[PET-MAD-S 1.6 (machine-learned potential)] NaCaInF6 (P3): lowest zone-center optical phonon frequency (negative if imaginary) = 72.67 cm⁻¹